Calculated properties

At the transition-state theory on rev-vdW-DF2//r2SCAN+rVV10 level, the reaction [C8H18O3P]* + Ru(tmm)(CO)3 → [C8H18O3P]Ru(tmm)(CO)2* + CO (Ru(tmm)(CO)3 = tricarbonyl(trimethylenemethane)ruthenium) at a full inhibitor layer of octylphosphonic acid (bound by OctPO3H2 → PC8H18O3* + ½ H2; 5.0 per nm²) on clean (100) surface of TiN (1.78 nm² supercell, gas pressure 10 Pa) (remark: not checked against measurements; from a constrained structure, not a true saddle; with estimated vibrations) shows an Arrhenius activation energy for reaction from the adsorbed state (250 °C) of 4.57 eV, a log10 k_fwd (k_fwd in s⁻¹, adsorbed reactant) at 250 °C of -32.8 and a log10 of the reactive sticking probability at 250 °C of -48.5.
At the HSE06-D3(BJ)//r2SCAN+rVV10 level, the reaction O-H* + MoCp2H2 → O-MoH2(C5H5)* + CpH (MoCp2H2 = bis(cyclopentadienyl)dihydridomolybdenum) on amorphous HfO2 with 6.7 OH per nm² (1.19 nm² cell) (remark: r2SCAN+rVV10 missed its lab check on barriers; one patch of a glass that a learned potential made) shows an Ea from the adsorbed state of 2.30 eV and a transition-state energy referenced to the reactants at infinite separation of 0.69 eV.
At the rev-vdW-DF2//r2SCAN+rVV10 level, the reaction RuO4 → RuO4* (between the inhibitors) at a full inhibitor layer of thiophene (bound by thiophene → C4H3S* + ½ H2; 4.7 per nm²) on bare copper(111) (lateral cell area: 1.48 nm²) (remark: not checked against measurements; the inhibitors move aside, over an unknown barrier; the top may be a constrained point on the way into the layer) shows a transition-state energy referenced to the reactants at infinite separation of -0.23 eV.
According to r2SCAN+rVV10, the reaction MoH2(C5H5)* + H2 → MoH3(C5H5)* + H* (with that H on an atom that held the fragment) on methylated amorphous SiO2 (a model of SiOCH), with 2.8 Si-CH3 and 1.4 OH per nm², carrying the product of O-H* + MoCp2H2 → O-MoH2(C5H5)* + CpH (lateral cell area: 1.45 nm²) (remark: not checked against measurements; one patch of a glass that a learned potential made; the slab may have a lower form) has an Ea from the adsorbed state of 1.49 eV, a transition-state energy referenced to the reactants at infinite separation of 1.19 eV and an energy of the adsorbed products relative to the separated reactants of 1.08 eV.
According to transition-state theory on HSE06-D3(BJ)//r2SCAN+rVV10, the reaction Ru(tmm)(CO)3 → Ru(tmm)(CO)2* + CO (Ru(tmm)(CO)3 = tricarbonyl(trimethylenemethane)ruthenium) on β-Si3N4(0001) surface with 6.0 Cl atoms and 6.0 NH groups per nm² (1.50 nm² supercell, gas pressure 10 Pa) (remark: r2SCAN+rVV10 missed its lab check on sticking probabilities) has a lg(r_net / s⁻¹) per site, competing pathways excluded, T = 150 °C of -16.5, a lg(r_net / s⁻¹) per site, competing pathways excluded, T = 250 °C of -13.2, a lg(r_net / s⁻¹) per site, competing pathways excluded, T = 350 °C of -11.0 and a lg(r_net / s⁻¹) per site, competing pathways excluded, T = 450 °C of -9.3.
According to optB88-vdW//r2SCAN+rVV10, the reaction C6H17N2Si* → CH2* + C5H15N2Si* at a full inhibitor layer of bis(dimethylamino)dimethylsilane (bound by SiMe2(NMe2)2 → SiC6H17N2* + ½ H2; 1.9 per nm²) on bare ruthenium(0001) (lateral cell area: 1.57 nm²) (remark: r2SCAN+rVV10 missed its lab check on layers' densities and losses; the products may lie far above their lowest places) has a reaction energy with products adsorbed of -0.12 eV.
According to transition-state theory on r2SCAN+rVV10, the reaction Al(iBu)3 → C12H26Al* + H* (by C-H scission; Al(iBu)3 = triisobutylaluminium) at a full inhibitor layer of butanethiol (bound by BuSH → C4H9S* + ½ H2; 6.1 per nm²), less one molecule per cell, on bare tungsten(110) (1.48 nm² supercell, gas pressure 10 Pa) (remark: not checked against measurements; an unconfirmed saddle; assumes that the H is carried off; the reference layer relaxed to a lower form; with estimated vibrations) has a lg(r_net / s⁻¹) per site, competing pathways excluded, T = 150 °C of -8.4, a lg(r_net / s⁻¹) per site, competing pathways excluded, T = 250 °C of -7.5 and a lg(r_net / s⁻¹) per site, competing pathways excluded, T = 350 °C of -6.9.
At the optB88-vdW//r2SCAN+rVV10 level, the reaction MoF6 → MoF4* + F* + F* at a full inhibitor layer of butanal (bound by butanal → C4H7O* + ½ H2; 5.9 per nm²), less one molecule per cell, on bare molybdenum(110) (lateral cell area: 1.54 nm²) (remark: not checked against measurements; the inhibitors move aside, over an unknown barrier) shows an energy of the adsorbed products relative to the separated reactants of -2.73 eV.